First-principles data

| crystal | system | theory | remark | segregation energy from an interstitial site in bulk CuAl2 (negative if bound) (most stable site) [eV] |
|---|---|---|---|---|
| C interstitial at the (112)[1-10] symmetric tilt GB in θ-CuAl2 | solute coverage of one atom per 0.83 nm² | PBEsol | not checked against measurements | -0.31 |